First-principles data

According to r²SCAN, an O atom (bonded to 1 In, 2 Ga and 1 Zn at 1.93 to 2.19 Å) in InGaZnO4 (amorphous, low density, 5.24 g/cm³) (defect-free, melt-quenched sample 1) (remark: such values missed their lab check; a learned potential made the glass) has a ¹⁷O NMR quadrupolar coupling parameter C_Q of -1.79 MHz and an asymmetry parameter η of the electric field gradient tensor of 0.68.